{"compound": "N2 adsorbed on Ge(100)-(2×1), with one Cl on each dimer atom", "system": "coverage 0.78 per nm², intact", "method": "rev-vdW-DF2//r²SCAN+rVV10", "remark": "not checked against measurements", "Ead (negative values indicate attraction to the surface) [eV]": -0.08}
{"compound": "Cu substituting for Co at the coincidence interface of Si-terminated CoSi2(111) with bcc Ta(110)", "system": "Γ = 1/1.22 atoms/nm², 5:8 interface supercell, twisted by 24.7°, Ta lattice strained 0.5% and -1.5%", "method": "RPBE", "remark": "the same calculation in r2SCAN missed its lab check; an idealized interface, with no sites tried inside the Ta; the conductor would break within itself first", "ΔW_sep per solute atom (Rice-Wang), solute on the CoSi2 fracture surface, negative for embrittlement [eV]": -0.52}